Task: estimate the r²SCAN result for orthorhombic Sr2SeO5 (Pnma) (nonmagnetic calculation).
Answer: crystallographic density Dx 5.42 g/cm3 and E_coh 4.60 eV/atom